Computed values

Ni4Zr3Si2 (10-10) surface (P-62m), 5.4 Å thick by HSE06 (remark: doubtful: it includes the strain energy of another functional's geometry) => surface energy 2.4 J/m2
HfTiPd4Al2 (P-6m2), (11-20) surface, 10.6 Å film by r2SCAN+D3(BJ) => surface energy 2.2 J/m2
Al2CuNi (110) surface (P4/mmm), 4.1 Å thick by SCAN+rVV10 (remark: doubtful: it includes the strain energy of another functional's geometry) => surface energy 1.7 J/m2
In2Ag2Au7 (110) surface (C2/m), 6.2 Å thick by BLYP (remark: doubtful: it includes the strain energy of another functional's geometry) => surface energy 0.6 J/m2
SnInCu (101) surface (P42/mmc), 3.6 Å thick by HSE06 (remark: doubtful: it includes the strain energy of another functional's geometry) => surface energy 0.6 J/m2
Ti3Te4 (110) surface (C2/m), 10.7 Å thick by r2SCAN+SOC (remark: doubtful: it includes the strain energy of another functional's geometry) => surface energy 0.6 J/m2
ZrMgN2 (110) surface (I41/amd), 11.0 Å thick by PET-OMAD-S (machine-learned potential) => surface energy 2.6 J/m2
BaAgVTe3 (P21/m), (010) surface, 8.5 Å film by PBEsol => surface energy 0.5 J/m2
TaCsSBr4 (100) surface (C2), 11.3 Å thick by vdW-DF-cx (remark: doubtful: it includes the strain energy of another functional's geometry) => surface energy 0.1 J/m2
ZnTi8Sb2 (110) surface (C2/m), 7.8 Å thick by r2SCAN+rVV10 => surface energy 2.0 J/m2
ZnCuIr2 (110) surface (P4mm), 7.7 Å thick by LDA (remark: doubtful: it includes the strain energy of another functional's geometry) => surface energy 3.1 J/m2
CdCu2GeSSe3 (010) surface (Cm), 12.0 Å thick by HSE06 => surface energy 0.5 J/m2
FeB2 (10-10) surface (P63/mmc), 7.2 Å thick by PBEsol => surface energy 2.7 J/m2
In4GaAsSb4 (Imm2), (100) surface, 9.0 Å film by HSE06 (remark: doubtful: it includes the strain energy of another functional's geometry) => surface energy 0.4 J/m2
Zn2PtCa (11-20) surface (R3m), 4.4 Å thick by r2SCAN => surface energy 1.0 J/m2
Cs2PoI6 (111) surface (Fm-3m), 13.5 Å thick by PBEsol => surface energy 0.1 J/m2
Ag3KTe2 (110) surface (C2/m), 13.0 Å thick by PET-OMat-S+D3(BJ) (machine-learned potential) => surface energy 0.5 J/m2
PdHfAs (10-10) surface (P-62m), 23.0 Å thick by PBEsol => surface energy 1.8 J/m2
In2Au2Sn (P-3m1), (0001) surface, 12.8 Å film by PBEsol => surface energy 0.4 J/m2
PdAl4Si (I41/amd), (110) surface, 4.2 Å film by PET-MAD-S 1.6 (machine-learned potential) => surface energy 1.2 J/m2
Ni3Ge4 (C2/m), (001) surface, 9.3 Å film by r2SCAN => surface energy 1.3 J/m2
VBiO4 (100) surface (C2), 6.3 Å thick by MACE-MPA-0 (machine-learned potential) => surface energy 0.3 J/m2
Al3Fe (001) surface (P42/mnm), 12.6 Å thick by r2SCAN => surface energy 2.3 J/m2
Pb5STe4 (C2/m), (010) surface, 6.7 Å film by r2SCAN+rVV10 => surface energy 0.6 J/m2
TaPtAl (F-43m), (110) surface, 6.4 Å film by PBEsol => surface energy 2.6 J/m2
Ca6PdAu5 (Cmmm), (010) surface, 7.5 Å film by TM (remark: doubtful: it includes the strain energy of another functional's geometry) => surface energy 0.8 J/m2
double perovskite RuNiLa2O6 (010) surface, 11.3 Å thick by HISS (remark: doubtful: it includes the strain energy of another functional's geometry) => surface energy 1.4 J/m2
Ag2Cu3 (P4/nmm), (100) surface, 11.5 Å film by PET-OMAD-S (machine-learned potential) => surface energy 1.5 J/m2
GaSrP (110) surface (Pnma), 7.7 Å thick by PBEsol => surface energy 0.8 J/m2
CrAsTe (001) surface (P213), 12.5 Å thick by PET-OMat-S (machine-learned potential) => surface energy 0.6 J/m2
Co5BSi2 (101) surface (I4/mcm), 9.6 Å thick by SevenNet-l3i5 (machine-learned potential) => surface energy 1.8 J/m2
RuRhPt2Al4 (P4mm), (110) surface, 8.7 Å film by r2SCAN+SOC (remark: doubtful: it includes the strain energy of another functional's geometry) => surface energy 1.6 J/m2